| formula | space group | system | method | calculated band gap [eV] | observed |
|---|---|---|---|---|---|
| Y2Se3 | R-3m | - | HSE06@PBE | 2.41 | - |
| Zn2SeTe | P3m1 | - | GW (G0W0 from PBE) | 1.51 | ZnSe0.5Te0.5 (alloy, F-43m): band gap 2.12 eV |
| SbBN₂ | C2/m, no. 12 | +1.2% isotropic strain within the (100) plane | B3LYP | 1.15 | - |
| Al₂GaBN₄ | Pmm2, no. 25 | under 4 GPa pressure | optB88-vdW | 1.94 | - |